Calculated properties

Task: estimate the DFT-PBEsol result for monoclinic indium gallium aluminum nitride InGa3Al2N6 (No. 6) (-1% uniaxial strain along [010]) (remark: doubtful).
Answer: hole mass (harmonic mean over directions) 0.506 m_e

Task: estimate the DFT-PBE result for trigonal cesium thallium titanium fluoride CsTlTiF6 (No. 156) (-2% uniaxial strain along [11-20]) (remark: doubtful).
Answer: hole mass (harmonic mean over directions) 2.640 m_e

Q: What does DFT-PBEsol give for orthorhombic ZrGeO4 (No. 65) (remark: doubtful)?
A: The hole mass (harmonic mean over directions) is 1.697 m_e.

Q: What does DFT-PBE give for monoclinic Pb6S3SeTe2 (No. 12) (remark: doubtful)?
A: The hole mass (harmonic mean over directions) is 0.140 m_e.

Q: What does DFT (LDA) give for monoclinic gallium aluminum phosphide GaAl2P3 (No. 9) (+3.6% biaxial strain in the (010) plane)?
A: The hole mass (harmonic mean over directions) is 0.269 m_e.

Task: estimate the DFT-PBE result for SnSi6C7 (I-4m2) (+2% biaxial strain in the (001) plane, other dimensions held).
Answer: hole mass (harmonic mean over directions) 0.616 m_e, energy relative to the unstrained cell 12.56 meV/atom and mean in-plane stress, positive in tension 8.694 GPa

Q: What does DFT-PBEsol give for tetragonal SrCaGaTaO6 (No. 82) (+3.6% biaxial strain in the (001) plane, other dimensions held) (remark: doubtful)?
A: The hole mass (harmonic mean over directions) is 2.066 m_e.

Q: What does DFT-PBE give for trigonal Lu3C2I (No. 164) (remark: doubtful)?
A: The hole mass (harmonic mean over directions) is 0.275 m_e.

Q: What does revPBE give for orthorhombic calcium bismuth tantalum oxide Ca2BiTaO6 (No. 25) (remark: doubtful)?
A: The hole mass (harmonic mean over directions) is 1.212 m_e.

Q: What does DFT-r2SCAN give for orthorhombic tridymite (SiO2) (No. 20) (+1% uniaxial strain along [100]) (remark: doubtful)?
A: The hole mass (harmonic mean over directions) is 2.235 m_e.

Q: What does r²SCAN+D3(BJ) give for Se5S (P1) (-1% uniaxial strain along [001]) (remark: doubtful)?
A: The hole mass (harmonic mean over directions) is 0.408 m_e.

Task: estimate the GFN1-xTB (tight binding) result for tetragonal ZrGeSi4N8 (No. 82) (remark: doubtful).
Answer: hole mass (harmonic mean over directions) 7.674 m_e

Q: What does DFT-PBEsol give for trigonal LiAgB2H8 (No. 156) (remark: doubtful)?
A: The hole mass (harmonic mean over directions) is 0.678 m_e.

Task: estimate the PW91 result for Na2TaNbO6 (R3) (remark: doubtful).
Answer: hole mass (harmonic mean over directions) 3.384 m_e

Q: What does DFT-PBEsol give for trigonal Mg3SeTe2 (No. 156)?
A: The hole mass (harmonic mean over directions) is 0.554 m_e.

Q: What does DFT-PBE give for monoclinic Rb2MoO4 (+1.5% uniaxial strain along [100])?
A: The hole mass (harmonic mean over directions) is 4.269 m_e and the uniaxial stress, positive in tension is 0.436 GPa.